DFT results

With DFT (PBEsol), we obtain for TaPd₂ [#71] (+1.2% biaxial strain in the (001) plane) a mean Fermi velocity of 5.160 10⁵ m/s, an energy relative to the unstrained cell of 5.385 meV/atom and a mean in-plane stress, positive in tension of 4.651 GPa.

Calculations on La₂PdCu [#225] with DFT (r2SCAN) (remark: doubtful) yield a mean Fermi velocity of 3.888 10⁵ m/s.

Calculations on hafnium monosilicide [#63] with DFT (r2SCAN) (remark: doubtful) yield a mean Fermi velocity of 5.477 10⁵ m/s.

With DFT (LDA), we obtain for Ba₃Sr [#123] a mean Fermi velocity of 3.205 10⁵ m/s.

With MS2, we obtain for MgSc₂In [#47] (remark: doubtful) a mean Fermi velocity of 2.471 10⁵ m/s.

Calculations on CaLa₂Ru [#123] with optB88-vdW (remark: doubtful) yield a mean Fermi velocity of 2.257 10⁵ m/s.

Calculations on In2NAs [P3m1] (+3% biaxial strain in the (10-10) plane) with DFT (LDA) (remark: doubtful) yield a mean Fermi velocity of 3.526 10⁵ m/s.

With DFT (r2SCAN), we obtain for PdInAgCu [#99] (on the lattice of PdAuAgCu) (remark: doubtful) a mean Fermi velocity of 7.940 10⁵ m/s.

Calculations on L12 Pt₃Ag with DFT (r2SCAN) yield a mean Fermi velocity of 4.386 10⁵ m/s.

Calculations on CuGaSe2 [P3m1] (on the lattice of CuInSe2) with r2SCAN+SOC (remark: doubtful) yield a mean Fermi velocity of 2.409 10⁵ m/s.

Calculations on YGaSi2 [P4/mmm] with hybrid DFT (HSE06) (remark: doubtful) yield a mean Fermi velocity of 7.114 10⁵ m/s.

Calculations on W₂RuNi [#25] (+1% uniaxial strain along [001]) with DFT (r2SCAN) yield a mean Fermi velocity of 3.581 10⁵ m/s, an energy relative to the unstrained cell of 1.318 meV/atom and a uniaxial stress, positive in tension of 3.163 GPa.

With BLYP, we obtain for Sc₂AuIn [#123] (at 0.5 GPa) (remark: doubtful) a mean Fermi velocity of 3.137 10⁵ m/s.

With HSEsol, we obtain for Ag₂AuIn [#216] (remark: doubtful) a mean Fermi velocity of 15.27 10⁵ m/s.

With DFT (LDA), we obtain for CaLuGaSi [Amm2] (on the lattice of CaLaGaSi) (remark: doubtful) a mean Fermi velocity of 2.947 10⁵ m/s.

With DFT (LDA), we obtain for Al₂GeSi [#8] (remark: doubtful) a mean Fermi velocity of 8.779 10⁵ m/s.

Calculations on Ge₃C [#160] with DFT (PBEsol) yield a mean Fermi velocity of 4.316 10⁵ m/s, a shear modulus (Hill average) of 49.42 GPa, a Young's modulus (Hill average) of 125.5 GPa, an elastic constant C11 of 139.4 GPa, an elastic constant C12 of 58.12 GPa and an elastic constant C13 of 53.27 GPa.

With rev-vdW-DF2, we obtain for Ba2SrNa [F-43m] (on the lattice of Ba2SrCa) (remark: doubtful) a mean Fermi velocity of 2.483 10⁵ m/s.

Calculations on tetrataenite (NiFe) (+1.5% uniaxial strain along [100]) with optPBE-vdW (remark: doubtful) yield a mean Fermi velocity of 4.365 10⁵ m/s.

Calculations on TiIn [P21/m] with BLYP (remark: doubtful) yield a mean Fermi velocity of 2.263 10⁵ m/s.

With hybrid DFT (HSE06), we obtain for Sr₂Y [#139] a mean Fermi velocity of 2.265 10⁵ m/s.

With r2SCAN+D3(BJ)-ATM, we obtain for MoAl [Fd-3m] (remark: doubtful) a mean Fermi velocity of 4.625 10⁵ m/s.

Calculations on indium(III) antimonide [#129] with DFT (LDA) (remark: doubtful) yield a mean Fermi velocity of 6.428 10⁵ m/s.

With DFT (r2SCAN), we obtain for Hf₃Sn [#221] a mean Fermi velocity of 3.310 10⁵ m/s.